{"formula": "In8GaSn6", "sg": "R-3", "case": "(10-11) surface, 13.6 Å film", "xc": "r2SCAN meta-GGA", "remark": "doubtful: it includes the strain energy of another functional's geometry", "specific surface energy [J/m²]": 0.28}
{"formula": "In4Cu2Sr3", "sg": "C2/m, monoclinic", "xc": "DFT (PBEsol)", "average volume per atom [Å^3/atom]": 26.1}
{"formula": "ordered Ta2Nb2Hf0.5Ti0.5C5", "sg": "P2/m, monoclinic", "xc": "MACE-MPA-0 (machine-learned potential)", "polycrystalline shear wave velocity [km s⁻¹]": 4.352, "Θ_D (elastic) [K]": 640.9}
{"formula": "CrFeRh14", "sg": "P4/mmm", "xc": "r2SCAN meta-GGA", "remark": "doubtful", "D(E) averaged from about 0.4 eV below to about 0.4 eV above E_F [states/eV per atom]": 1.156, "spin polarisation of the electronic states near the Fermi level [%]": 6.89, "maximum local spin moment [μB]": 3.421}
{"formula": "Co2Fe7", "sg": "P-3m1, trigonal", "case": "(0001) slab, 7.3 Å film", "xc": "EAM (force field)", "specific surface energy [J/m²]": 1.98}
{"formula": "Bi2Eu3S4F4", "sg": "I4/mmm, tetragonal", "case": "2D sheet, 2 layers", "xc": "rVV10", "D(E) averaged from about 0.2 eV below to about 0.2 eV above E_F [states/eV per atom]": 2.235, "spin polarisation of the electronic states near the Fermi level [%]": 91.87, "maximum local spin moment [μB]": 6.653}
{"formula": "PdPtFe4", "sg": "F-43m, cubic", "case": "substitutional gold impurity at the iron site, 25% Au", "xc": "DFT (PBEsol)", "D(E) averaged from about 0.4 eV below to about 0.4 eV above E_F [states/eV per atom]": 0.708, "spin polarisation of the electronic states near the Fermi level [%]": -36.11, "M_tot per cell [μB]": 8.803, "maximum local spin moment [μB]": 2.719}
{"formula": "Sr2TiO3F2", "sg": "P4/nmm", "xc": "HSE06 hybrid DFT", "calculated direct band gap [eV]": 4.722}
{"formula": "Al3Zr2Hf2", "sg": "P6/mmm, hexagonal", "case": "substitutional niobium impurity at the zirconium site, 1 in 12", "xc": "HSE06 hybrid DFT", "remark": "doubtful: it includes the strain energy of another functional's geometry", "substitution energy E_sub [eV]": 0.68}
{"formula": "lithium niobate-type TiMgO3", "case": "substitutional sodium impurity at the titanium site, 1 in 8", "xc": "r2SCAN meta-GGA", "M_tot per cell [μB]": 3, "maximum local spin moment [μB]": 0.681}
{"formula": "Hf2AsP", "sg": "P63/mmc", "case": "neutral As-on-P antisite, 32-atom cell, from the pure elements", "xc": "SOGGA11", "formation enthalpy [eV]": 0.71}
{"formula": "SiC2N4", "sg": "Pn-3m", "case": "Ni substituting for C, 1 in 16", "xc": "r2SCAN meta-GGA", "substitution energy E_sub [eV]": 4.21}
{"formula": "LaHfSbO6", "sg": "P312", "xc": "SevenNet-l3i5 (machine-learned potential)", "Voigt–Reuss–Hill shear modulus [GPa]": 52.06, "isotropic Young's modulus in the Voigt–Reuss–Hill (VRH) scheme [GPa]": 137.1, "C11 [GPa]": 240.8, "C12 [GPa]": 119.9, "C13 [GPa]": 84.30, "C33 [GPa]": 134.4}
{"formula": "ZrSnS3Se", "sg": "P1", "case": "In substituting for Sn (5-fold site), 1 in 4", "xc": "r2SCAN meta-GGA", "D(E) averaged from about 0.4 eV below to about 0.4 eV above E_F [states/eV per atom]": 0.309}
{"formula": "Co4RuZr", "sg": "F-43m, cubic", "xc": "DFT (PBEsol)", "D(E) averaged from about 0.4 eV below to about 0.4 eV above E_F [states/eV per atom]": 1.299, "spin polarisation of the electronic states near the Fermi level [%]": -46.08, "maximum local spin moment [μB]": 1.440}
{"formula": "PtVS2Se2", "sg": "C2/m, monoclinic", "xc": "rVV10", "formation energy from the elements [eV/atom]": -0.60}